crystal; space group; system; method; length of the most stretched Si–C bond at 0% tensile strain [angstrom]; length of the most stretched Si–C bond at 1% tensile strain [angstrom]; length of the most stretched Si–C bond at 2.5% tensile strain [angstrom]; length of the most stretched Si–C bond at 5% tensile strain [angstrom]; length of the most stretched Si–C bond at 7.5% tensile strain [angstrom]; length of the most stretched Si–C bond at 10% tensile strain [angstrom]
SiC; F-43m, no. 216; tensile loading in the [221] direction, uniaxial stress state; r²SCAN; 1.886; 1.898; 1.918; 1.954; 1.994; 2.038